Simulation summary

[r²SCAN] rhombohedral Zn₂RhSr in R3̄m: imaginary part of the dielectric constant due to interband transitions at 0.5 eV = 68, imaginary part of the dielectric constant due to interband transitions at 0.75 eV = 35, imaginary part of the dielectric constant due to interband transitions at 1 eV = 17, imaginary part of the dielectric constant due to interband transitions at 1.25 eV = 18, imaginary part of the dielectric constant due to interband transitions at 1.5 eV = 17, imaginary part of the dielectric constant due to interband transitions at 2 eV = 16
[r²SCAN] hexagonal NiNb₆As₂ in P6̄2m: imaginary part of the dielectric constant due to interband transitions at 0.5 eV = 101, imaginary part of the dielectric constant due to interband transitions at 0.75 eV = 68, imaginary part of the dielectric constant due to interband transitions at 1 eV = 39, imaginary part of the dielectric constant due to interband transitions at 1.25 eV = 38, imaginary part of the dielectric constant due to interband transitions at 1.5 eV = 34, imaginary part of the dielectric constant due to interband transitions at 2 eV = 26
[r²SCAN] hexagonal Zn₆LaCa₂ in P6/mmm: imaginary part of the dielectric constant due to interband transitions at 3 eV = 3.8, imaginary part of the dielectric constant due to interband transitions at 5 eV = 7.0
[r²SCAN] tetragonal SnCrSeF₂ in P4/mmm: imaginary part of the dielectric constant due to interband transitions at 3 eV = 6.5, imaginary part of the dielectric constant due to interband transitions at 5 eV = 2.7
[r²SCAN] Hf2Si in P-62m: imaginary part of the dielectric constant due to interband transitions at 0.5 eV = 41, imaginary part of the dielectric constant due to interband transitions at 0.75 eV = 22, imaginary part of the dielectric constant due to interband transitions at 1 eV = 20, imaginary part of the dielectric constant due to interband transitions at 1.25 eV = 24, imaginary part of the dielectric constant due to interband transitions at 1.5 eV = 32, imaginary part of the dielectric constant due to interband transitions at 2 eV = 28
[r²SCAN] Sc6Bi3As2Te in C2/m: imaginary part of the dielectric constant due to interband transitions at 0.5 eV = 4.7, imaginary part of the dielectric constant due to interband transitions at 0.75 eV = 8.8, imaginary part of the dielectric constant due to interband transitions at 1 eV = 12, imaginary part of the dielectric constant due to interband transitions at 1.25 eV = 13, imaginary part of the dielectric constant due to interband transitions at 1.5 eV = 14, imaginary part of the dielectric constant due to interband transitions at 2 eV = 12
[r²SCAN] tetragonal GaInZnPd in I4mm: imaginary part of the dielectric constant due to interband transitions at 3 eV = 13, imaginary part of the dielectric constant due to interband transitions at 5 eV = 5.1
[r²SCAN] tetragonal SnIn₃Ag₄Ba₂ in P4̄m2: imaginary part of the dielectric constant due to interband transitions at 0.5 eV = 85, imaginary part of the dielectric constant due to interband transitions at 0.75 eV = 40, imaginary part of the dielectric constant due to interband transitions at 1 eV = 29, imaginary part of the dielectric constant due to interband transitions at 1.25 eV = 30, imaginary part of the dielectric constant due to interband transitions at 1.5 eV = 25, imaginary part of the dielectric constant due to interband transitions at 2 eV = 13
[r²SCAN] tetragonal ZnCu₂Hf₂ in P4/mbm: imaginary part of the dielectric constant due to interband transitions at 3 eV = 13, imaginary part of the dielectric constant due to interband transitions at 5 eV = 9.0
[r²SCAN] Sc4HfCo5 in P4/mmm: imaginary part of the dielectric constant due to interband transitions at 3 eV = 18, imaginary part of the dielectric constant due to interband transitions at 5 eV = 11
[r²SCAN] PaRuPH in P4/nmm: imaginary part of the dielectric constant due to interband transitions at 0.5 eV = 28, imaginary part of the dielectric constant due to interband transitions at 0.75 eV = 24, imaginary part of the dielectric constant due to interband transitions at 1 eV = 20, imaginary part of the dielectric constant due to interband transitions at 1.25 eV = 20, imaginary part of the dielectric constant due to interband transitions at 1.5 eV = 23, imaginary part of the dielectric constant due to interband transitions at 2 eV = 18
[r²SCAN] WPd6Zn in P4/mmm: imaginary part of the dielectric constant due to interband transitions at 0.5 eV = 32, imaginary part of the dielectric constant due to interband transitions at 0.75 eV = 51, imaginary part of the dielectric constant due to interband transitions at 1 eV = 68, imaginary part of the dielectric constant due to interband transitions at 1.25 eV = 51, imaginary part of the dielectric constant due to interband transitions at 1.5 eV = 37, imaginary part of the dielectric constant due to interband transitions at 2 eV = 40
[r²SCAN] Nb2CoAl3 in P63/mmc: imaginary part of the dielectric constant due to interband transitions at 3 eV = 18, imaginary part of the dielectric constant due to interband transitions at 5 eV = 8.3
[r²SCAN] tetragonal IrTiCa in P4/nmm: imaginary part of the dielectric constant due to interband transitions at 0.5 eV = 25, imaginary part of the dielectric constant due to interband transitions at 0.75 eV = 15, imaginary part of the dielectric constant due to interband transitions at 1 eV = 15, imaginary part of the dielectric constant due to interband transitions at 1.25 eV = 24, imaginary part of the dielectric constant due to interband transitions at 1.5 eV = 24, imaginary part of the dielectric constant due to interband transitions at 2 eV = 12
[r²SCAN] tetragonal MgYLa₄ in P4/mmm: imaginary part of the dielectric constant due to interband transitions at 0.5 eV = 64, imaginary part of the dielectric constant due to interband transitions at 0.75 eV = 47, imaginary part of the dielectric constant due to interband transitions at 1 eV = 49, imaginary part of the dielectric constant due to interband transitions at 1.25 eV = 39, imaginary part of the dielectric constant due to interband transitions at 1.5 eV = 31, imaginary part of the dielectric constant due to interband transitions at 2 eV = 20
[r²SCAN] tetragonal Y₃CaSi₈ in P4̄m2: imaginary part of the dielectric constant due to interband transitions at 3 eV = 11, imaginary part of the dielectric constant due to interband transitions at 5 eV = 8.1